{"compound": "MgZn2S2Se", "space_group": "I-4m2", "method": "DFT (PBE)", "bulk modulus [GPa]": 61}
{"compound": "Al2S3", "space_group": "R-3c", "method": "r²SCAN+rVV10", "bulk modulus [GPa]": 108}
{"compound": "ordered ZnSn0.25Si0.25Ge0.5N2", "space_group": "P1, triclinic", "method": "PET-OMat-S (machine-learned potential)", "bulk modulus [GPa]": 156}
{"compound": "ordered TaAs0.5P0.5", "space_group": "Imm2, orthorhombic", "method": "PET-OMAD-S (machine-learned potential)", "bulk modulus [GPa]": 191}
{"compound": "Si2GeC", "space_group": "P-4m2, tetragonal", "method": "PET-OMat-S (machine-learned potential)", "bulk modulus [GPa]": 114}
{"compound": "L10 PdPt", "method": "DFT (r2SCAN)", "bulk modulus [GPa]": 232}
{"compound": "Li3Ag", "space_group": "Fm-3m, cubic", "method": "PET-OMAD-S (machine-learned potential)", "bulk modulus [GPa]": 26}
{"compound": "HfPtSSe3", "space_group": "Pm, monoclinic", "method": "MACE-MPA-0+D3(BJ) (machine-learned potential)", "bulk modulus [GPa]": 46}
{"compound": "ordered Mg0.5Cd0.5Ga2O4", "space_group": "R3m, rhombohedral", "method": "MACE-MPA-0 (machine-learned potential)", "bulk modulus [GPa]": 155}
{"compound": "ordered Si0.5Ge0.125Sn0.375", "space_group": "P2, monoclinic", "method": "GFN1-xTB (tight binding)", "remark": "doubtful: this method may have relaxed the cell to another structure than the given one", "bulk modulus [GPa]": 69}
{"compound": "Mg2CdCuZn4O8", "space_group": "Pm, monoclinic", "method": "SevenNet-0 (machine-learned potential)", "bulk modulus [GPa]": 121}
{"compound": "FeCo2Pd3", "space_group": "Cm", "method": "SevenNet-0 (machine-learned potential)", "remark": "doubtful: it relaxed to a cell whose proportions differ from the given one's by over 8%", "bulk modulus [GPa]": 135}